Simulation summary

DFT-r2SCAN run on monoclinic Ag1 O6 Pu1 Ru1 in C2/c, Mössbauer signal from 99Ru nuclei finished: δIS (Ru, rel. to Ru metal) = 0.01 mm/s, ruthenium nuclear quadrupole coupling e²Qq = -0.32 mm/s, electric field gradient (EFG) Vzz at ruthenium nuclei = -4.17 ×10²¹ V/m², ruthenium electric field gradient (EFG) asymmetry parameter = 0.09
r²SCAN+rVV10 run on orthorhombic I5 K2 N1 O1 Ru1 in Pnma, Mössbauer signal from 99Ru nuclei finished: δIS (Ru, rel. to Ru metal) = -0.43 mm/s, ruthenium nuclear quadrupole coupling e²Qq = 0.30 mm/s, electric field gradient (EFG) Vzz at ruthenium nuclei = 3.83 ×10²¹ V/m², ruthenium electric field gradient (EFG) asymmetry parameter = 0.06
DFT-r2SCAN run on tetragonal La1 N1 Ru1 Si1 in P4/nmm, Mössbauer signal from 99Ru nuclei finished: δIS (Ru, rel. to Ru metal) = -0.17 mm/s, ruthenium nuclear quadrupole coupling e²Qq = 0.94 mm/s, electric field gradient (EFG) Vzz at ruthenium nuclei = 12.2 ×10²¹ V/m², ruthenium electric field gradient (EFG) asymmetry parameter = 0.00
DFT-r2SCAN run on tetragonal Ba1 Ge2 Rh1 Ru1 in I-4m2, Mössbauer signal from 99Ru nuclei finished: δIS (Ru, rel. to Ru metal) = -0.50 mm/s, ruthenium nuclear quadrupole coupling e²Qq = 0.21 mm/s, electric field gradient (EFG) Vzz at ruthenium nuclei = 2.73 ×10²¹ V/m², ruthenium electric field gradient (EFG) asymmetry parameter = 0.00